Calculated properties

Task: estimate the GGA-PBEsol result for random substitution of tungsten by tantalum in WC (P-6m2) (2.9 defects per 100 lattice sites, i.e. 6% of the W sublattice).
Answer: typical Ta–Ta nearest-neighbor distance 5.18 Å, typical interatomic distance from tantalum to the closest tungsten atom 2.83 Å, typical interatomic distance from tantalum to the closest carbon atom 2.21 Å, typical W–W nearest-neighbor distance 2.83 Å, typical interatomic distance from tungsten to the closest carbon atom 2.17 Å and typical C–C nearest-neighbor distance 2.81 Å